Simulation summary

Calculations on a Zn atom (bonded to 5 O; 3.99 Å from the defect) at interstitial H (charge -1; as H on metal; nearest metals In at 1.8 Å, In at 2.1 Å, Zn at 2.2 Å, Zn at 2.4 Å and Zn at 3.2 Å) in amorphous In-Ga-Zn oxide (In:Ga:Zn = 1:1:4) with r2SCAN meta-GGA (remark: not checked against measurements; a learned potential made the glass; usually not the lowest form at this charge; without the cell's charged background, about 0.2 eV higher per unit of positive charge; with the core hole its sign may differ) yield a Zn 1s binding energy shift without final-state effects, relative to the Zn average in the defect-free film of -0.07 eV and an initial-state zinc 1s core-electron binding energy minus that of the same atom without the defect of -0.23 eV.
With HSE06 hybrid DFT, we obtain for a pair made of a nitrogen dopant on a phosphorus site and an oxygen dopant on a phosphorus site in InP (net charge 0, electron spin 1/2, roughly Cs local symmetry) a net spin magnetization summed over all In sites of 0.51 electrons, a net spin magnetization summed over all N sites of 0.10 electrons, a net spin magnetization summed over all O sites of 0.08 electrons and a net spin magnetization summed over all P sites of 0.32 electrons.
With binary-encounter-Bethe (BEB) theory on G0W0 levels//ωB97X-D3(BJ), we obtain for gaseous PbS2 (name: lead disulfide) (remark: not checked against measurements; too low, as an outer core shell is left out) a 70 eV total electron ionisation (EI) cross-section of 12.2 Å², a 100 eV total electron ionisation (EI) cross-section of 11.1 Å², a 200 eV total electron ionisation (EI) cross-section of 7.99 Å², a 500 eV total electron ionisation (EI) cross-section of 4.35 Å² and a 1000 eV total electron ionisation (EI) cross-section of 2.55 Å².
Calculations on diffusion of Ni along the fcc Rh Σ5 (310)[001] symmetric tilt GB with r2SCAN meta-GGA (remark: this method missed its lab check; may depend on the cell's width) yield a migration energy of the Ni interstitial or interstitialcy along [1-30] of 1.16 eV.
Calculations on a free-standing (011) film of 8 cation layers cut from polar orthorhombic (Pca21) ZrO2 (polar axis c, with 2 × (F⁻ added on the positive face and O replaced by F on the negative face) per 38 Å² cell) with HSE06 on r2SCAN+rVV10 geometries (remark: not checked against measurements; includes the effect of the field from its faces' net charge; the bare film is only metastable; it may have no barrier to the lower form; only metastable) yield an energy change ΔE on adding charges to the faces of the bare film by uptake of HF and loss of H2O (per pair, negative when favoured) of -2.283 eV.
Calculations on the band of the twist of CH2 bonded to C and Si (mixed with the rock of CH3 bonded to C; one mode per cell) at the reacting site before the step O-H* + O-Si(nPr)Cl2* → (O)2Si(nPr)Cl* + HCl (earlier: Si(nPr)Cl3 binds at O-H and loses Cl as HCl) on amorphous SiO2 with 4.1 OH per nm² (1.5 nm² cell) with DFT (PBEsol) (remark: not checked against measurements; one small patch, and a learned potential made the glass; rough, from few k-points) yield an in-plane IR intensity per cell (x + y) of 0.9 km/mol.
With TASK on r2SCAN geometries, we obtain for calcium-doped InAs (F-43m) with a dopant concentration of 5.6×10²⁰ atoms/cm³ (3.12% of the indium replaced) (periodically repeated neutral impurity, at the pure host's r2SCAN+rVV10 lattice constants, SOC not included) (remark: not checked against measurements) a valence band maximum minus Fermi energy for the pristine crystal with an equal number of holes in the rigid-band picture of 0.188 eV and a DOS at the Fermi level in the rigid-band approximation (undoped host, same hole density) of 4.5e+21 per eV per cm³.
Calculations on CF4/bixbyite-Y2O3(111) (clean surface) (undissociated, 0.52 molecules/nm²) with r2SCAN+rVV10 yield an E_def,surf of 0.00 eV, an energy cost of distorting the adsorbate from its free geometry to its adsorbed geometry of 0.01 eV, an adsorbate-slab interaction energy, excluding deformation energies of -0.43 eV, a nonlocal dispersion component of E_ads of -0.21 eV, a ZPE change on adsorption of 0.02 eV and a highest-frequency harmonic mode of the adsorbate of 1293 cm^-1.
With rev-vdW-DF2 on r2SCAN+rVV10 geometries, we obtain for the reaction Zn-O + H2 → Zn-H + H-O of one molecule with one Zn-O bond in amorphous InGaZnO4 (at one 1.97 Å bond picked for a low transition state, with the attacked Zn bonded to 4 O, and the leaving O to 2 Zn and 2 In at angles of 84°, 113° and 166° to the bond) (remark: the same calculation in r2SCAN+rVV10 missed its lab check on reaction energies; a learned potential made the glass; other bonds change too; the search is unsure in glasses with a metal; reducing the cations instead may be far more favourable) an energy of reaction from the separated gas molecule and glass, negative when energetically favored of 0.15 eV.
Calculations on N_O near the a-HfO2/a-InGa3Zn2O8 interface (5.5 Å into the amorphous HfO2 from interface 1, at a site bonded to 4 Hf, Fermi level at the VBM of amorphous InGa3Zn2O8, against N2 molecules and O2 molecules) with HISS (remark: one site in one model; not checked against measurements) yield an E^f (q = 0) of 5.34 eV and an E^f (q = -1) of 8.48 eV.
Calculations on the reaction of GeCl3NH2 with NH3 to form GeCl2(NH2)2 and HCl in the gas phase with r2SCAN-D4//ωB97X-D3(BJ) yield a ΔH_rxn at 298 K of 39.1 kJ mol⁻¹.
With HSE06 hybrid DFT, we obtain for Ge on Si's site next to S on Si's site in diamond cubic Si (Fd-3m) (net spin 0 μB at charge +2 and 1 μB at charge +1) (remark: such values missed their lab check) an E_rel (q = +2, from the q = +1 geometry) of 0.15 eV, a mean number of phonons emitted (Huang–Rhys factor) on relaxing in charge state +2 from the charge +1 geometry of 7.5, an effective vibrational energy ħΩ of the charge +2 state along the +2/+1 configuration coordinate of 20 meV, an E_rel (q = +1, from the q = +2 geometry) of 0.07 eV, a mean number of phonons emitted (Huang–Rhys factor) on relaxing in charge state +1 from the charge +2 geometry of 4.4 and an effective vibrational energy ħΩ of the charge +1 state along the +2/+1 configuration coordinate of 16 meV.
With HSE06 on r2SCAN geometries, we obtain for an O atom (of a hydroxyl; neighbours Ga at 1.83 Å (which has 4 O), Zn at 1.95 Å (4 O); H at 0.996 Å; 1.0 Å from the defect) at interstitial H (charge -1; as a hydroxyl; nearest metals Ga at 2.4 Å, Zn at 2.5 Å, Zn at 2.5 Å, Ga at 2.8 Å and Ga at 3.0 Å) in Ga-Zn-O in the amorphous phase (Ga:Zn at. ratio 1:1) (remark: such values missed their lab check; a learned potential made the glass; metals trap two of the electrons) a ¹⁷O quadrupolar coupling constant C_Q of 6.58 MHz and an electric-field-gradient (EFG) asymmetry η of 0.46.
With HSE06 hybrid DFT, we obtain for a pair made of a germanium dopant on an aluminum site and an yttrium dopant on an aluminum site in corundum (Al2O3) (q = 0, S = 1/2, approximately C3 symmetry) (remark: this charge is never the stable one) a net spin magnetization summed over all Al sites of 0.02 electrons, a net spin magnetization summed over all Ge sites of 0.39 electrons, a net spin magnetization summed over all O sites of 0.59 electrons and a net spin magnetization summed over all Y sites of 0.00 electrons.
With HSE06//r2SCAN+rVV10, we obtain for the reaction HF(g) → HF(surface, split or whole) on 4H-SiC(000-1), with one H on each top C atom, after adsorbing 4.1 HF per nm² (0.98 nm² cell) (remark: r2SCAN+rVV10 missed its lab check on metals; a rebuilt layer, which a real surface needn't reach; on the hexagonally stacked one of this polytype's two terraces) a coverage-averaged reaction energy, 0 → this coverage of -0.98 eV and an average reaction energy from 3.1 per nm² to this coverage of -0.64 eV.
With ωB97X-D3(BJ), we obtain for gaseous W(O)Et4⁺ (doublet, rearranged, cation of: tetraethyloxotungsten) a zero-point energy of 7.283 eV.